{"formula": "Cr2 Ni1 S4(201̄) surface", "sg": "C2/m", "case": "top layer S, then Cr", "xc": "r²SCAN", "perpendicular relaxation of the outermost sulfur atoms away from the slab's central plane [Å]": 0.02}
{"formula": "Ca2Al2SiO7", "sg": "P21", "case": "(100) surface, ending in half a plane of Ca over Ca", "xc": "r²SCAN", "perpendicular relaxation of the outermost calcium atoms away from the slab's central plane [Å]": -0.44}
{"formula": "ZnNi(CN)4", "sg": "P42/mcm", "case": "(102) surface, ending in N (out of CN) over C (out of CN) and CN", "xc": "r²SCAN", "perpendicular relaxation of the outermost nitrogen atoms away from the slab's central plane [Å]": -1.77}
{"formula": "La5 Si4(100) surface", "sg": "P4₁2₁2", "case": "top layer Si, then La, La and 2 La", "xc": "r²SCAN", "perpendicular relaxation of the outermost silicon atoms away from the slab's central plane [Å]": -0.41}
{"formula": "Au2 Mg3 Sc1(010) surface", "sg": "Pmc2₁", "case": "top layer Mg, then Au", "xc": "r²SCAN", "perpendicular relaxation of the outermost magnesium atoms away from the slab's central plane [Å]": -0.27}
{"formula": "BaAl2Ge2", "sg": "I4/mmm", "case": "(101) surface, ending in Ge over Al", "xc": "r²SCAN", "perpendicular relaxation of the outermost germanium atoms away from the slab's central plane [Å]": -0.03}
{"formula": "Ag1 As1 F7(001) surface", "sg": "Pnma", "case": "top layer 2 F, then F, As (out of AsF₂), F, 2 F (out of AsF₂) and F", "xc": "r²SCAN", "remark": "The electron affinity lies outside the usual range, so it may be wrong", "perpendicular relaxation of the outermost fluorine atoms away from the slab's central plane [Å]": -0.25}
{"formula": "K3Os(SO2)(CN)4·H2O", "sg": "P-1", "case": "(010) surface, ending in H over OH (out of ONH), N (out of ONH) and KC", "xc": "r2SCAN+rVV10", "perpendicular relaxation of the outermost hydrogen atoms away from the slab's central plane [Å]": -0.45}
{"formula": "Rb₂Cu(H₂P₂O₇)₂·2H₂O(001) surface", "sg": "P1̄", "case": "top layer O, then H", "xc": "r²SCAN", "perpendicular relaxation of the outermost oxygen atoms away from the slab's central plane [Å]": -0.02}
{"formula": "Ca1 Mn1 Sb2(100) surface", "sg": "P4/nmm", "case": "top layer Ca1 Mn1 Sb2, then Ca1 Mn1 Sb2", "xc": "r2SCAN+rVV10", "perpendicular relaxation of the outermost calcium atoms away from the slab's central plane [Å]": -0.24, "perpendicular relaxation of the outermost manganese atoms away from the slab's central plane [Å]": -0.32, "perpendicular relaxation of the outermost antimony atoms away from the slab's central plane [Å]": 0.10}
{"formula": "Tl2CeP2S7", "sg": "P21/c", "case": "(10-2) surface, ending in Tl over S", "xc": "r2SCAN+rVV10", "perpendicular relaxation of the outermost thallium atoms away from the slab's central plane [Å]": -0.34}
{"formula": "SrGaH5", "sg": "Pnma", "case": "(001) surface, ending in Sr over 2 H", "xc": "r²SCAN", "perpendicular relaxation of the outermost strontium atoms away from the slab's central plane [Å]": -0.42}
{"formula": "As1 Cd1 In1 S1(112̄0) surface", "sg": "R3m", "case": "top layer As1 Cd1 In1 S1, then As1 Cd1 In1 S1", "xc": "r2SCAN+rVV10", "perpendicular relaxation of the outermost cadmium atoms away from the slab's central plane [Å]": -0.54, "perpendicular relaxation of the outermost indium atoms away from the slab's central plane [Å]": -0.46, "perpendicular relaxation of the outermost arsenic atoms away from the slab's central plane [Å]": 0.40, "perpendicular relaxation of the outermost sulfur atoms away from the slab's central plane [Å]": -0.05}
{"formula": "Mn2 U1(100) surface", "sg": "Fd3̄m", "case": "top layer half a plane of Mn, then U", "xc": "r²SCAN", "perpendicular relaxation of the outermost manganese atoms away from the slab's central plane [Å]": -0.92}
{"formula": "Lu1 O9 Ta3(102̄) surface", "sg": "P2₁/m", "case": "top layer 2 O, then 2 O and O", "xc": "r²SCAN", "perpendicular relaxation of the outermost oxygen atoms away from the slab's central plane [Å]": -0.07}
{"formula": "Al4 Li9 Sn5(101̄0) surface", "sg": "P3̄m1", "case": "top layer Li₃AlSn₂, then Li₃Al₂Sn", "xc": "r²SCAN", "perpendicular relaxation of the outermost aluminum atoms away from the slab's central plane [Å]": -0.14, "perpendicular relaxation of the outermost tin atoms away from the slab's central plane [Å]": 0.05}
{"formula": "Cr1 O4 Y1(101) surface", "sg": "I4₁/amd", "case": "top layer O, then CrO and 2 O", "xc": "r²SCAN", "perpendicular relaxation of the outermost oxygen atoms away from the slab's central plane [Å]": -0.06}
{"formula": "Zr4AlC2", "sg": "Cmcm", "case": "(010) surface, ending in half a plane of Zr over Zr", "xc": "r²SCAN", "perpendicular relaxation of the outermost zirconium atoms away from the slab's central plane [Å]": -0.32}
{"formula": "KYW2O8", "sg": "C2/c", "case": "(22-1) surface, ending in half a plane of O over O, KWO, half a plane of O and YO", "xc": "r²SCAN", "perpendicular relaxation of the outermost oxygen atoms away from the slab's central plane [Å]": 0.93}
{"formula": "B1 O9 Pr3 W1(112̄0) surface", "sg": "P6₃", "case": "top layer Pr, then Pr and 2 O", "xc": "r²SCAN", "perpendicular relaxation of the outermost praseodymium atoms away from the slab's central plane [Å]": -0.34}
{"formula": "La1 P1 Pd1(0001) surface", "sg": "P6₃/mmc", "case": "top layer half a plane of La, then PdP", "xc": "r²SCAN", "perpendicular relaxation of the outermost lanthanum atoms away from the slab's central plane [Å]": -0.37}
{"formula": "Hg3 Sr1(101̄1) surface", "sg": "P6₃/mmc", "case": "top layer 2 Hg, then Sr", "xc": "r²SCAN", "perpendicular relaxation of the outermost mercury atoms away from the slab's central plane [Å]": -0.05}
{"formula": "As1 La1 Mo1 O1(101) surface", "sg": "P4/nmm", "case": "top layer La, then MoO", "xc": "r²SCAN", "perpendicular relaxation of the outermost lanthanum atoms away from the slab's central plane [Å]": -0.02}
{"formula": "Ca1 P3(010) surface", "sg": "P1̄", "case": "top layer Ca, then 2 P", "xc": "r²SCAN", "perpendicular relaxation of the outermost calcium atoms away from the slab's central plane [Å]": -0.50}
{"formula": "Ag1 Bi3 O6(110) surface", "sg": "P2/m", "case": "top layer O, then O and O", "xc": "r²SCAN", "perpendicular relaxation of the outermost oxygen atoms away from the slab's central plane [Å]": -0.34}
{"formula": "Ni6 Sn1 Y12(100) surface", "sg": "Im3̄", "case": "top layer Ni, then 4 Y and Y₄Ni₄Sn", "xc": "r²SCAN", "perpendicular relaxation of the outermost nickel atoms away from the slab's central plane [Å]": -1.15}
{"formula": "Sn1 Zr2(001) surface", "sg": "Pnma", "case": "top layer Zr, then Sn", "xc": "r²SCAN", "perpendicular relaxation of the outermost zirconium atoms away from the slab's central plane [Å]": -0.38}
{"formula": "As4 In2 Mg1 Sn1(101) surface", "sg": "I4̄2m", "case": "top layer half a plane of Mg, then As", "xc": "r2SCAN+rVV10", "perpendicular relaxation of the outermost magnesium atoms away from the slab's central plane [Å]": -0.88}
{"formula": "Si1 Zr2(100) surface", "sg": "I4/mcm", "case": "top layer Zr, then Si", "xc": "r²SCAN", "perpendicular relaxation of the outermost zirconium atoms away from the slab's central plane [Å]": -0.13}
{"formula": "Au1 In4 S3(001) surface", "sg": "Pmmn", "case": "top layer 2 S, then 2 In", "xc": "r2SCAN+rVV10", "perpendicular relaxation of the outermost sulfur atoms away from the slab's central plane [Å]": 0.11}
{"formula": "Co1 Ga1 Zr1(101̄0) surface", "sg": "P6̄2m", "case": "top layer half a plane of Co1 Ga1 Zr1, then Ga", "xc": "r²SCAN", "perpendicular relaxation of the outermost gallium atoms away from the slab's central plane [Å]": 0.12, "perpendicular relaxation of the outermost cobalt atoms away from the slab's central plane [Å]": -0.16, "perpendicular relaxation of the outermost zirconium atoms away from the slab's central plane [Å]": -0.26}
{"formula": "double perovskite Sr₂YSbO₆(101̄) surface", "case": "top layer O, then O and O", "xc": "r²SCAN", "perpendicular relaxation of the outermost oxygen atoms away from the slab's central plane [Å]": -0.36}